Computed values

Compound	Space group	Case	Theory	Remark	Result
BaMnS3 (barium manganese sulfide)	#194	spins alternating (0001) planes	DFT-r2SCAN	-	net magnetization 0.00 μB/atom
Hf3ZrO8	P-42m	-	DFT (LDA)	-	frequency of the lowest Γ-point optical mode (negative values denote imaginary frequencies) 99.24 cm-1
Ba2FeNbO6 (barium iron niobium oxide)	#38	-	DFT-PBEsol	-	mean density of states in a window of roughly ±0.2 eV centred on E_F 0.225 states/eV per atom; spin polarisation near the Fermi level -54.87 %; largest atomic spin magnetic moment 3.400 Bohr magnetons
Cu2InAlO4 (copper indium aluminum oxide)	#164	on the lattice of Cu2GaAlO4	vdW-DF-C09	-	calculated lowest direct bandgap 1.477 eV
YSc2In2N5 (yttrium scandium indium nitride)	#63	-	DFT-r2SCAN	-	mean atomic volume 12.7 Å^3/atom
Hg4Zn2Se3Te3	Pm	+1% biaxial strain in the (100) plane	DFT-PBEsol	-	length of lattice vector a 7.468 angstrom; cell length b 4.401 angstrom; c 10.83 angstrom; calculated density 7.247 g/cc; average nearest-neighbor distance 2.615 angstrom; shortest Zn–X distance (X in the first shell) 2.473 angstrom
CaBaZr2O6	Amm2	-	DFT-r2SCAN	doubtful: it includes the strain energy of another functional's geometry	formation energy from the elements -3.56 eV atom⁻¹
Rb2CdHfSe4	P-6m2	-	SCAN	-	calculated energy band gap 0.00 eV
TaSbO5	P1	P1 order with 67% unlike pairs	DFT-PBEsol	-	mean atomic volume 13.8 Å^3/atom
In5GaP2Sb4	Cm	-	PET-MAD-S 1.6+D3(BJ) (machine-learned potential)	-	formation energy from the elements -0.22 eV atom⁻¹
hexagonal Lu2O3	-	+0.75% biaxial strain in the (0001) plane	PET-OMat-S (machine-learned potential)	-	frequency of the lowest Γ-point optical mode (negative values denote imaginary frequencies) 101.0 cm-1
Ge3Si3N8	#6	+2.4% biaxial strain in the (100) plane	PBE+D3	-	harmonic mean of the directional hole effective masses 1.178 m0